| formula | space group | system | theory | remark | result |
|---|---|---|---|---|---|
| MgSn5O6 | P4mm, #99 | -2% biaxial strain parallel to (001) | rev-vdW-DF2 | - | atomic volume 18 Å³ per atom |
| half-Heusler YNiBi | F-43m, #216 | under biaxial strain of +2% in the (001) plane, other dimensions fixed | optB88-vdW | - | lowest zone-center optical phonon frequency (negative if imaginary) 135.1 cm^-1 |
| Cu4AuIn | C2/m, #12 | - | LAK | doubtful: it includes the strain energy of another functional's geometry | heat of formation 0.0 eV per atom |
| MgAu2F12 | P-4m2, #115 | - | PET-OMat-S+D3(BJ) (machine-learned potential) | - | atomic volume 16 Å³ per atom |